DFT results

We ran DFT (LDA) on intermetallic Y6Rh5Cu [Cmmm] and found that its computed energy band gap is 0.00 eV. We ran hybrid DFT (HSE06) on the (0 1 0) facet of intermetallic AuAg5Zn6 [Cmmm] (film thickness 13.1 Å) and found that its computed energy band gap is 0.00 eV. When the (1 0 0) facet of intermetallic ZrNbGa [I4/mmm] (film thickness 3.8 Å) is calculated with hybrid DFT (HSE06), the computed energy band gap is 0.00 eV. We ran BLYP on the (11-20) facet of uranium lanthanum oxide ULa2O6 [P-3m1] (film thickness 5.9 Å) and found that its computed energy band gap is 1.57 eV.